r²SCAN+rVV10 run on Sc4C3 (space group I-43d) finished: magnetic moment = 0.00 μB per atom
DFT-r2SCAN run on ZrHfCa2O6 (space group P21/c) finished: magnetic moment = 0.00 μB per atom
DFT-r2SCAN run on IrScSi (space group P-62m) finished: magnetic moment = 0.00 μB per atom
DFT-r2SCAN run on MnWB (space group Pnma) finished: magnetic moment = 0.64 μB per atom
DFT-HSE06 run on BaSO3 (space group P21/m) finished: magnetic moment = 0.00 μB per atom
r²SCAN+U run on TiFeBr4 (space group P2/m) (remark: the magnetic order is undecided) finished: magnetic moment = 0.33 μB per atom
HSE06+D3 run on α-ZrNCl (space group Pmmn) finished: magnetic moment = 0.00 μB per atom
DFT-r2SCAN run on Li2TlFeO4 (space group I-42m) finished: magnetic moment = 0.00 μB per atom
DFT-PBE run on RbNbO3 (space group P-1) finished: magnetic moment = 0.00 μB per atom
DFT-r2SCAN run on SnNiMgCa6 (space group Immm) finished: magnetic moment = 0.00 μB per atom
DFT-r2SCAN run on MoYN3 (space group Pnma) finished: magnetic moment = 0.00 μB per atom
DFT-r2SCAN run on Al6ThCa2 (space group P6/mmm) finished: magnetic moment = 0.00 μB per atom